{"compound": "MoTe6V2", "space_group": "C2/m", "system": "-2.25% uniaxial strain along [010]", "method": "r2SCAN+D3(BJ)", "lowest optical phonon frequency at Γ (imaginary shown as negative) [1/cm]": 55.50}
{"compound": "ordered BaEuIn0.5Ga1.5Al2", "space_group": "I4mm", "method": "PET-OMat-S (machine-learned potential)", "remark": "without LO-TO splitting", "highest-frequency Γ mode without LO–TO splitting [1/cm]": 253}
{"compound": "Br4Ga2HgPb", "space_group": "C2/m", "method": "GW (G0W0 from r2SCAN)", "calculated band gap E_g [eV]": 2.23}
{"compound": "WMo2Cr", "space_group": "F-43m", "system": "-2.25% biaxial strain in the (001) plane", "method": "HSE", "E(ε) − E(0) [meV atom⁻¹]": 27.64, "average in-plane normal stress (+ tensile, − compressive) [GPa]": -14.52}
{"compound": "Au3PS4", "space_group": "I-42m", "method": "r²SCAN", "density [g cm⁻³]": 7.399, "mean NN distance [Å]": 2.245, "unit-cell edge length a [Å]": 5.576, "c-axis lattice parameter [Å]": 10.83, "average of the 4 shortest interatomic distances from the Au site [Å]": 2.509}
{"compound": "Mo2P4TaTi", "space_group": "Pmm2", "method": "r²SCAN", "density [g cm⁻³]": 7.566, "mean NN distance [Å]": 2.466, "unit-cell edge length a [Å]": 3.261, "b-axis length [Å]": 6.466, "c-axis lattice parameter [Å]": 5.669, "average of the 6 shortest interatomic distances from the Ti site [Å]": 2.470}
{"compound": "KAgO2", "space_group": "Cmcm", "method": "DFT-LDA", "enthalpy of formation [eV per atom]": -0.95}
{"compound": "RhAuSn2", "space_group": "P-3m1", "system": "on the lattice of NiAuSn2", "method": "r²SCAN", "300 K lattice-scattering resistivity in the basal plane [μΩ·cm]": 8.094, "c-axis ρ_e-ph at 300 K [μΩ·cm]": 20.12, "total EPC strength λ": 0.435, "300 K electron mean free path [nm]": 10.37}